PBEsol (partly with r2SCAN force constants) + T-matrix and Boltzmann transport gives a substitutional Ta dopant in germanium (charge state +1, off-site Ta (interstitial–vacancy-like), free-carrier scattering neglected, defect concentration 1×10²⁰ cm⁻³) (remark: the same calculation in r2SCAN missed its lab check on dopants that give free carriers; from a small supercell, whose images affect the defect strongly; the host's gap nearly or wholly closes in this functional; the force constants are rough; sensitive to a small gap between the defect's levels) a phononic thermal conductivity kph at 200 K of 25.8 W/m-K, a phononic thermal conductivity kph at 400 K of 15.8 W/m-K and a phononic thermal conductivity kph at 600 K of 11.6 W/m-K.
r2SCAN + T-matrix and Boltzmann transport predicts that Rh incorporated on the In sublattice in IGZO (R3m, no. 160) (ordered structure, neutral defects, concentration 1 × 10²⁰ cm⁻³, directionally averaged) (remark: this method missed its lab check; the real, disordered material conducts heat much less well) has a phononic thermal conductivity kph at 200 K of 39.1 W/m-K, a phononic thermal conductivity kph at 400 K of 16.2 W/m-K and a phononic thermal conductivity kph at 600 K of 10.2 W/m-K.
PBEsol (partly with r2SCAN force constants) + T-matrix and Boltzmann transport gives Hf incorporated on the Al sublattice in aluminium antimonide (net charge +1 per defect, number density 1 x 10^20/cm^3, scattering by free charge carriers excluded) (remark: the same calculation in r2SCAN missed its lab check on dopants that give free carriers; the defect's scattering is probably a little low) a phononic thermal conductivity kph at 200 K of 20.2 W/m-K, a phononic thermal conductivity kph at 400 K of 12.1 W/m-K and a phononic thermal conductivity kph at 600 K of 8.68 W/m-K.
PBEsol (partly with r2SCAN force constants) + T-matrix and Boltzmann transport predicts that a Ti interstitial defect in zinc-blende boron nitride (defect conc. 1E20/cm³, charge 0) (remark: the same calculation in r2SCAN missed its lab check; from a small supercell, whose images affect the defect strongly) has a phononic thermal conductivity kph at 200 K of 503 W/m-K, a phononic thermal conductivity kph at 400 K of 232 W/m-K and a phononic thermal conductivity kph at 600 K of 194 W/m-K.